Calculated properties

[r²SCAN molecular dynamics] Ru(0001) without adsorbates, one impact of a neutral 25 eV Ar atom, incident along the normal, on a line that passes 1.49 Å from Ru at the top and 1.54 Å from Ru at the top, slab at 0 K, depths below the host's highest atom, negative above it (remark: one trajectory, not a mean): projectile KE after 36.4 fs = 2.62 eV, projectile KE after 74.8 fs = 1.75 eV, projectile KE after 95.2 fs = 2.54 eV, projectile KE after 113.2 fs = 2.89 eV, projectile KE after 147.4 fs = 3.02 eV, projectile KE after 164.4 fs = 3.02 eV
[r²SCAN ΔSCF] zinc-blende boron nitride, carbon at the nitrogen position adjacent to sulfur at the nitrogen position, charge 0, atom: S with 4 B at 1.78 to 1.79 Å, part of the defect (remark: such values missed their lab check, which had only other elements): S 2p core-level binding energy shift relative to substitutional S on the N site in charge state +1 = -0.83 eV, initial-state component of the S 2p XPS chemical shift, referenced to sulfur substituting for nitrogen in the +1 charge state = -0.81 eV, final-state component of the S 2p CLS (vs. S_N with q = +1) = -0.02 eV